At the r2SCAN level, P substituted for Mo at the coincidence interface of tetragonal MoSi2(110) and the O-terminated α-quartz SiO2(0001) surface (preferred site, area per solute 1.59 nm², surface cell ratio 9:7, relative rotation 19°, residual SiO2 strain 4.4% / 4%) (remark: an idealized interface, with no sites tried inside the SiO2; the partner has distorted) shows a distance from the P solute to the nearest Si atom of 2.46 angstrom, a distance from the P solute to the nearest Mo atom of 2.53 angstrom, a distance from the P solute to the nearest O atom of 3.15 angstrom, a Bader partial charge of the P impurity atom of -0.71 e and a Voronoi volume of the P solute of 16.3 Å3.